Calculated properties

NaTlAl2Cl8 in R-3, #148 by r²SCAN with spin–orbit coupling -> valence-band spin-splitting energy 0.00 meV, coefficient α of the SOC-induced valence-band spin splitting 0.00 eV Å, conduction band spin-splitting energy 0.00 meV, SOC-induced spin-splitting parameter α (conduction band) 0.00 eV Å
C30H24Cl6N4O8Zn2 in P-1, #2 by r²SCAN with spin–orbit coupling -> valence-band spin-splitting energy 0.00 meV, coefficient α of the SOC-induced valence-band spin splitting 0.00 eV Å, conduction band spin-splitting energy 0.00 meV, SOC-induced spin-splitting parameter α (conduction band) 0.00 eV Å